Crystal & Symmetry & System & Theory & Remark & Result \\
\hline
Zn$_{6}$SSe$_{3}$Te$_{2}$ & No. 156 & - & PBE & - & mean atomic volume 25 Å^3/atom \\
Zr3Si3N8 & R-3m & - & PBEsol & - & electron effective mass m* 0.51 m0 \\
Hf$_{2}$Zr$_{2}$Si$_{3}$Ge & No. 6 & -2.4% biaxial strain in the (001) plane & PBEsol & - & mean atomic volume 17 Å^3/atom \\
C15 EuPd$_{2}$ & - & - & r2SCAN+rVV10 & doubtful & mean density of states in a window of roughly ±0.2 eV centred on E$_{F}$ 1.102 states/eV per atom; spin polarization near the Fermi level 74.03 % \\
BaFe$_{2}$Si$_{2}$O$_{8}$ & No. 165 & - & PBE+U & - & total magnetic moment per atom 0.0 Bohr magnetons per atom \\
Cd$_{3}$AlGaSnO$_{8}$ & No. 8 & +2% biaxial strain in the (010) plane, other dimensions held & PET-OMAD-S+D3(BJ) (machine-learned potential) & - & energy difference ΔE with respect to the unstrained lattice 10.79 meV atom⁻¹; mean biaxial stress (tension positive) 6.721 GPa \\
Al$_{3}$BAs$_{4}$ & No. 8 & - & HSE06@PBE & - & calculated E$_{g}$ (direct) 0.941 eV \\
Cd$_{3}$PSb & No. 25 & +1% biaxial strain in the (001) plane, other dimensions held & PET-OMat-S (machine-learned potential) & - & energy difference ΔE with respect to the unstrained lattice 1.555 meV atom⁻¹; mean biaxial stress (tension positive) 0.868 GPa \\
CsBaI$_{3}$ & No. 221 & - & PBEsol & without LO-TO splitting & highest optical phonon frequency at Γ 126 cm^-1 \\
Pt3Sn7 & Im-3m & - & PET-OMAD-S (machine-learned potential) & - & mean atomic volume 22 Å^3/atom \\
W$_{2}$Hf$_{2}$S$_{7}$Se & No. 6 & on the lattice of W2Mo2S7Se & PBE+D3(BJ) & - & mean density of states in a window of roughly ±0.4 eV centred on E$_{F}$ 0.520 states/eV per atom \\
WCo$_{3}$PtNi$_{3}$ & No. 115 & -1% uniaxial strain along [110] & CHGNet 0.3.0 (machine-learned potential) & - & energy difference ΔE with respect to the unstrained lattice 0.609 meV atom⁻¹; uniaxial normal stress (compression negative) -1.670 GPa \\
Y$_{2}$MnFeO$_{6}$ & No. 14 & - & r²SCAN & - & maximum site-projected spin moment 4.030 μB \\
PdIn$_{3}$ & No. 194 & - & PBEsol & - & theoretical density 7.622 g/cm3; nearest-neighbor distance averaged over all atoms 2.714 Å; lattice constant a 8.723 Å; length of lattice vector c 2.981 Å; mean distance between the palladium site and the 8 closest atoms 2.781 Å \\
In$_{2}$GaAlN$_{4}$ & No. 8 & +2% uniaxial strain along [100] & GW (G0W0 from PBE) & - & calculated E$_{g}$ (direct) 1.301 eV \\
HgSnBi$_{2}$ & No. 160 & - & PBEsol & - & enthalpy of formation 0.1 eV atom⁻¹ \\
α-CsSnBr$_{3}$ & - & - & PBE & - & mean atomic volume 41 Å^3/atom \\
Mn2FeVO6 & P-1 & - & PBE+U & - & mean atomic volume 10 Å^3/atom \\
TiVCN & P4/mmm & - & r²SCAN & - & mean density of states in a window of roughly ±0.2 eV centred on E$_{F}$ 0.517 states/eV per atom; average band velocity magnitude at E$_{F}$ 5.035 10⁵ m/s \\
Ag$_{5}$BiS$_{4}$ & No. 36 & - & LDA & - & calculated E$_{g}$ (direct) 0.428 eV \\
ZrPtNi$_{2}$Si$_{4}$ & No. 6 & - & MACE-MPA-0 (machine-learned potential) & - & Hill-averaged shear modulus G$_{H}$ 40.73 GPa; polycrystalline Young's modulus (Hill) 111.4 GPa; polycrystalline Poisson's ratio ν (Hill average) 0.368; longitudinal sound speed in the polycrystalline material 5.183 km s⁻¹; transverse acoustic velocity v$_{T}$ in polycrystalline form 2.368 km s⁻¹; Debye temperature Θ$_{D}$ from the average sound velocity 324.0 K \\
IrNi$_{3}$Ge$_{2}$Si$_{2}$ & No. 6 & - & MACE-MPA-0 (machine-learned potential) & - & enthalpy of formation -0.4 eV atom⁻¹ \\
AuGaTe2 & P3m1 & - & RPBE & - & mean density of states in a window of roughly ±0.2 eV centred on E$_{F}$ 0.332 states/eV per atom \\
Nb3WMo3 & R3m & - & r²SCAN & - & mean density of states in a window of roughly ±0.2 eV centred on E$_{F}$ 0.760 states/eV per atom \\
RuCoInAl & No. 99 & - & MACE-MPA-0 (machine-learned potential) & - & elastic stiffness c44 88.31 GPa; polycrystalline Poisson's ratio ν (Hill average) 0.286; longitudinal sound speed in the polycrystalline material 5.240 km s⁻¹; transverse acoustic velocity v$_{T}$ in polycrystalline form 2.870 km s⁻¹; Debye temperature Θ$_{D}$ from the average sound velocity 391.4 K \\
Ge$_{4}$SSe$_{2}$Te & No. 8 & - & r2SCAN+rVV10 & - & electron effective mass m* 0.25 m0 \\
Sn2Si3Ge5 & R3m & -1.5% biaxial strain in the (11-20) plane & PET-OMat-S (machine-learned potential) & - & mean atomic volume 24 Å^3/atom \\
ordered Ta$_{0.75}$Nb$_{0.25}$Ru & No. 47 & at 6 GPa & r²SCAN & - & lattice constant a 3.033 Å; b-axis lattice constant 6.067 Å; length of lattice vector c 6.744 Å; theoretical density 13.91 g/cm3; nearest-neighbor distance averaged over all atoms 2.695 Å; minimum first-shell distance around Nb 2.799 Å \\
Mg2AsI & R3m & +3% biaxial strain in the (0001) plane & PBEsol & - & strain component in the direction normal to (0001) -2.058 % \\
Li$_{3}$Al$_{2}$Bi$_{2}$ & No. 12 & on the lattice of Li3In2Bi2 & PBEsol & - & mean density of states in a window of roughly ±0.2 eV centred on E$_{F}$ 0.297 states/eV per atom \\
SnGeS$_{3}$Se & No. 1 & -1.5% biaxial strain in the (001) plane & rSCAN & - & mean atomic volume 27 Å^3/atom \\
ZnSnO$_{3}$ & No. 12 & - & PBEsol & doubtful: it includes the strain energy of another functional's geometry & enthalpy of formation -1.5 eV atom⁻¹ \\